a-B0.7Dy0.3O1.5/4H-SiC gate stack
functional: dielectric-dependent PBE0
remark: a learned potential made the glass; 4f levels left out
computed energy gap of the insulator: 8.079 eV

a-B2Ti2O7/GaN gate stack
functional: dielectric-dependent PBE0
remark: a learned potential made the glass
computed energy gap of the insulator: 6.172 eV

a-ZrO2/Ge7Sn gate stack
functional: dielectric-dependent PBE0
remark: a learned potential made the glass; this method failed its lab check
computed energy gap of the insulator: 5.448 eV

a-Al0.6Zr0.4O1.7/1L-MoSe2 gate stack
functional: dielectric-dependent PBE0
remark: a learned potential made the glass; this method failed its lab check
computed energy gap of the insulator: 6.637 eV